{"formula": "gas-phase proton-transfer reaction WO(CH3O)2Cl2 + CH3OH → WO(CH3O)3Cl + HCl", "xc": "ωB97X-D3(BJ)", "W-O distance (new bond in the first product) [Å]": 1.88, "W-O Mayer bond order (new bond in the first product)": 1.08, "Hirshfeld charge on the W in the first product [e]": 0.83, "H-Cl distance (new bond in the second product) [Å]": 1.28, "H-Cl Mayer bond order (new bond in the second product)": 0.99}